First-principles data

Task: estimate the DFT-HSE06 result for a lithium-for-hafnium substitution in monoclinic hafnium oxide (P2$_{1}$/c) (charge -2, spin 1/2, about C1 symmetry, nucleus: Hf with 7 O at 2.04 to 2.22 Å, 2.21 Å from the atom with the most spin) (remark: this charge is never the stable one; the isotropic part lacks core polarization).
Answer: principal ¹⁷⁷Hf hyperfine value (smallest in size) -16.6 MHz, principal ¹⁷⁷Hf hyperfine value (middle in size) -17.3 MHz and principal ¹⁷⁷Hf hyperfine value (largest in size) -19.2 MHz

Q: What does DFT-HSE06 give for the carbon-vacancy pair (C$_{O}$–Vac$_{O}$) in monoclinic ordered Hf$_{0.5}$Zr$_{0.5}$O$_{2}$ (Pc) (polar orthorhombic phase, Hf and Zr in alternate (001) planes, charge +1, spin 1/2, on the O site with 2 Hf and 2 Zr at a mean 2.19 Å and the O site with 2 Hf and 2 Zr at a mean 2.19 Å, about C1 symmetry, nucleus: Hf with 5 O at 2.04 to 2.20 Å and 1 C at 2.19 Å, 2.19 Å from the atom with the most spin) (remark: this charge is never the stable one; the isotropic part lacks core polarization)?
A: The principal ¹⁷⁷Hf hyperfine value (smallest in size) is -20.2 MHz, the principal ¹⁷⁷Hf hyperfine value (middle in size) is -22.5 MHz and the principal ¹⁷⁷Hf hyperfine value (largest in size) is -23.4 MHz.